Calculations on the (001) surface of Co7Nb2 [C2/m] (11.7 Å film) with HSE03 (remark: doubtful: the cells may be in different spin or electronic states, so their differences needn't come from the stated change) yield a work function φ of 4.60 eV.
With HSE06, we obtain for the (100) surface of Au2In7Sr3 [C2/m] (15.0 Å film) a work function φ of 3.42 eV.
With r2SCAN, we obtain for the (001) surface of Ru6Ti5W [Immm] (19.4 Å film) a work function φ of 4.55 eV.
Calculations on the (010) surface of CoGe4NiRu2 [Cm] (7.5 Å film) with HSEsol yield a work function φ of 4.79 eV.
With PBEsol, we obtain for the (100) surface of CaHfIr [P4/nmm] (4.5 Å film) a work function φ of 2.69 eV.
With r2SCAN+SOC, we obtain for the (11-20) surface of AuC2Ti4Zn [P-6m2] (7.6 Å film) a work function φ of 3.43 eV.
Calculations on the (001) surface of ScZnIn2 [Cmcm] (5.0 Å film) with HSE06 yield a work function φ of 3.79 eV.
With HSE06, we obtain for a (11-20) thin film of GaInTe (about 8 Å thick) (remark: doubtful: this k-mesh is coarse for a metal) a work function φ of 3.91 eV.
With PBEsol, we obtain for the (100) surface of AlRu4Ti3 [I4/mmm] (10.7 Å film) a work function φ of 4.61 eV.
Calculations on the (11-20) surface of BiPSc2 [R3m] (5.6 Å film) with MS0 yield a work function φ of 3.92 eV.
With PBEsol+SOC, we obtain for a (10-10) film of BaSr (about 11 Å thick, with Ca for the outermost Ba) a work function φ of 2.62 eV.
Calculations on the (001) surface of NSc2Zn [Cmcm] (4.4 Å film) with r2SCAN yield a work function φ of 2.96 eV.
With HSE06, we obtain for the (101) surface of Mg2Sc2Zr [I4/mmm] (9.5 Å film) a work function φ of 3.41 eV.
With LDA, we obtain for the (101) surface of Rh5ScTi4 [P4/mmm] (11.7 Å film) a work function φ of 3.52 eV.
Calculations on the (11-20) surface of Mo2AlC [R3m] (6.0 Å film) with PBEsol yield a work function φ of 4.00 eV.
With PBEsol, we obtain for the (010) surface of HfW2TiO8 [Imm2] (10.2 Å film) a work function φ of 3.95 eV.
Calculations on the (11-20) surface of Hf3RhS6 [R-3] (9.1 Å film) with PBEsol yield a work function φ of 5.13 eV.
Calculations on the (100) surface of Al3Ca2Ir2 [C2/m] (9.4 Å film) with r2SCAN+rVV10 yield a work function φ of 3.49 eV.
With HISS, we obtain for the (10-10) surface of Ga3Ge2Y3Zn [P-62m] (18.3 Å film) a work function φ of 3.00 eV.
With LDA, we obtain for a (0001) film of Pt3Au2 (about 12 Å thick ({111} on the underlying cubic axes), with Ni for the outermost Pt) a work function φ of 5.27 eV.
With BEEF-vdW, we obtain for the (110) surface of Rh5Cu [C2/m] (13.6 Å film) a work function φ of 4.87 eV.
With r2SCAN, we obtain for the (110) surface of Cu2Sc2Sn [Cmmm] (11.8 Å film) a work function φ of 3.37 eV.
With r2SCAN, we obtain for the (110) surface of Cr2V3W6 [C2/m] (4.2 Å film) a work function φ of 4.62 eV.
Calculations on the (100) surface of GeO4Rh [Cmmm] (12.6 Å film) with PBEsol yield a work function φ of 6.52 eV.